Computed values

r2SCAN predicts that tetragonal LaNaNb2O7 (space group I-4m2, No. 119) has an EFG tensor eigenvalue Vzz for Na of 0.43 ×10²¹ V/m², a η of the EFG at Na of 0.00, a size of the Na NMR quadrupolar coupling CQ of 1.08 MHz, a max. NQR freq. (Na) of 0.540 MHz, an EFG tensor eigenvalue Vzz for La of 3.85 ×10²¹ V/m² and a η of the EFG at La of 0.00. r2SCAN predicts that CaNiGa2 (space group Cmcm) has a density of states at the Fermi level of 0.45 per eV per atom. r2SCAN+rVV10 gives orthorhombic Ca2GaScTe5 (space group Cmc21, No. 36) a volume of 30 Å3/atom. r2SCAN gives HfTiTa2B4 (space group Pmm2) a C11 of 511 GPa, a C12 of 143 GPa, a C13 of 142 GPa, a C22 of 469 GPa, a C23 of 130 GPa and a C33 of 433 GPa. r2SCAN gives Y3RhAg2In3 (space group P-62m) a volume of 22 Å3/atom. r2SCAN+rVV10 gives monoclinic AsBa2Te4 (space group P21/m, No. 11) a number of 5s electrons per tellurium atom in filled states of 1.9, an occupied Te 5s band center relative to the Fermi level of -10.41 eV, a number of 5p electrons per tellurium atom in filled states of 4.7 and an occupied Te 5p band center relative to the Fermi level of -1.96 eV. r2SCAN predicts that orthorhombic CsFH3O4P (space group Pbca, No. 61) has a mean atoms-in-molecules (AIM) charge on Cs of 0.93 e, a mean atoms-in-molecules (AIM) charge on H of 0.69 e, a mean atoms-in-molecules (AIM) charge on P of 3.88 e, a mean atoms-in-molecules (AIM) charge on O of -1.51 e and a mean atoms-in-molecules (AIM) charge on F of -0.81 e. r2SCAN+rVV10 shifted to the HSE06 gap predicts that monoclinic ClPmSe (space group P21/m, No. 11) has a refractive index along c* at a wavelength of 589 nm of 2.29, a refractive index n along [010] at λ = 589 nm of 2.37 and an a-axis refractive index at 589 nm of 2.55. r2SCAN+rVV10 shifted to the HSE06 gap gives orthorhombic IrSe4Ta (space group Pmn21, No. 31) a static refractive index n(0) of 3.74, a high-frequency relative permittivity of 14.0, a 589 nm refractive index of 3.76, a birefringence in the long-wavelength limit of 1.193, a refractive-index anisotropy at 589 nm of 0.200 and a direct absorption onset at α = 1 μm⁻¹ of 0.76 eV. r2SCAN+rVV10 gives monoclinic Ag2Sn3Te4 (space group C2/m, No. 12) a C44 of 17.0 GPa, a C55 of 25.1 GPa, a C66 of 47.4 GPa, a C15 of 8.7 GPa, a C25 of 11.5 GPa and a C35 of 0.2 GPa. r2SCAN predicts that rhombohedral C5NbTa2Ti2 (space group R3m, No. 160) has a volume-normalised absorption cross-section of a small spherical particle in water over 400–700 nm of 15 μm²/μm³ and a volume-normalised absorption cross-section of a small spherical particle in water over 700–1350 nm of 9.2 μm²/μm³. r2SCAN gives NdSeF (space group P4/nmm) an EFG tensor eigenvalue Vzz for Se of -4.54 ×10²¹ V/m², a η of the EFG at Se of 0.00, an EFG tensor eigenvalue Vzz for F of 0.46 ×10²¹ V/m² and a η of the EFG at F of 0.00. r2SCAN predicts that triclinic Ga13Pt2 (space group P-1, No. 2) has a volume of 18 Å3/atom. r2SCAN+U+rVV10 gives monoclinic Br5CaKMn (space group C2/c, No. 15) a net magnetic moment μ of 0.0 Bohr magnetons per atom. r2SCAN gives tetragonal La3MnN5 (space group I4/mcm, No. 140) a normalized volume derivative of the magnetic moment, (V/M)(dM/dV) of 0.73 and an incompressibility K of 140 GPa. r2SCAN gives tetragonal GeNiPd (space group P4/nmm, No. 129) an Im ε_inter at ħω = 3 eV of 13 and an Im ε_inter at ħω = 5 eV of 7.9. r2SCAN predicts that PdPt9Ga2 (space group P4/mmm) has a density of states at the Fermi level of 0.90 per eV per atom. r2SCAN+rVV10 predicts that monoclinic Cl6Cs2KSb (space group P21/c, No. 14) has an average Bader volume of Cs of 40.3 Å3, an average Bader volume of K of 19.9 Å3, an average Bader volume of Sb of 18.2 Å3 and an average Bader volume of Cl of 36.2 Å3. r2SCAN gives tetragonal beryllium telluride (space group P42/mnm, No. 136) an electron effective mass in the ab plane of 0.41 m0 and an electron effective mass along c of 0.49 m0. r2SCAN+rVV10 gives tetragonal AsSn4Te3 (space group P4/mmm, No. 123) a volume of 29 Å3/atom. r2SCAN+rVV10 predicts that tetragonal Ba2Bi5Pd (space group I4mm, No. 107) has a B0 of 35 GPa. r2SCAN+rVV10 predicts that orthorhombic Rb2Sb4Zn5 (space group Cmcm, No. 63) has a N(EF) including spin-orbit coupling of 0.02 per eV per atom. r2SCAN predicts that orthorhombic Nb12Sb3Ta (space group Pmmm, No. 47) has a number of 5d electrons per tantalum atom in filled states of 3.8, an occupied Ta 5d band center relative to the Fermi level of -1.89 eV, a number of 4d electrons per niobium atom in filled states of 4.4, an occupied Nb 4d band center relative to the Fermi level of -1.91 eV, a number of 5s electrons per antimony atom in filled states of 1.3 and an occupied Sb 5s band center relative to the Fermi level of -10.68 eV. r2SCAN+U+rVV10 gives monoclinic Na2Mn2(C2O4)3·2H2O (space group P21/c, No. 14) a conduction-band effective mass of 35.00 m0. r2SCAN predicts that monoclinic Ag4Sr2Zn (space group P21/m, No. 11) has a plasma frequency of 3.63 eV, an rms electron group velocity at EF of 5.56 ×10⁵ m/s, a product of electrical resistivity ρ and carrier mean free path λ of 22.8 ×10⁻¹⁶ Ω m², a smallest principal plasma frequency of 2.81 eV, a maximum plasma energy ħω_p of 4.33 eV and a ρλ product along the best axis of 17.3 ×10⁻¹⁶ Ω m². r2SCAN gives rhombohedral Mg2NSb (space group R-3m, No. 166) a number of 5s electrons per antimony atom in filled states of 1.9, an occupied Sb 5s band center relative to the Fermi level of -8.99 eV, a number of 5p electrons per antimony atom in filled states of 3.7, an occupied Sb 5p band center relative to the Fermi level of -2.77 eV, a number of 2p electrons per nitrogen atom in filled states of 5.1 and an occupied N 2p band center relative to the Fermi level of -2.29 eV. r2SCAN predicts that hexagonal CrTa (space group P63/mmc, No. 194) has a NN Cr–Cr separation of 2.38 Å, a NN Ta–Cr separation of 2.58 Å and a NN Ta–Ta separation of 2.94 Å. r2SCAN predicts that orthorhombic Ir3Y3Zn (space group Cmcm, No. 63) has a N(EF) including spin-orbit coupling of 0.57 per eV per atom and a SOC-corrected cohesive energy of 5.52 eV atom⁻¹. r2SCAN gives orthorhombic MgS4ScTi (space group Imma, No. 74) a Ti magnetic moment of 0.79 μ_B. r2SCAN predicts that tetragonal BaGeIrSn (space group P4/nmm, No. 129) has a plasma frequency of 4.85 eV, an rms electron group velocity at EF of 8.08 ×10⁵ m/s, a product of electrical resistivity ρ and carrier mean free path λ of 20.5 ×10⁻¹⁶ Ω m², a smallest principal plasma frequency of 1.42 eV, a maximum plasma energy ħω_p of 5.85 eV and a ρλ product along the best axis of 14.7 ×10⁻¹⁶ Ω m². HSE06 predicts that Fr2Pt3O8 (space group C2/m) has a largest sphere-integrated Pt moment magnitude of 0.25 μ_B and a largest sphere-integrated O moment magnitude of 0.22 μ_B. r2SCAN gives tetragonal Hf4Zn (space group I4/mmm, No. 139) a resistivity × MFP, worst axis of 25.0 ×10⁻¹⁶ Ω m².